monoclinic gallium oxide, (010)-plane biaxial strain: +3% by DFT (r2SCAN) -> distance from O to its farthest first-shell neighbor 2.085 Å, lattice strain perpendicular to the (010) planes -1.571 %
ZrTiGe$_{2}$O$_{8}$ (Immm) by hybrid DFT (HSE06) -> distance from O to its farthest first-shell neighbor 2.072 Å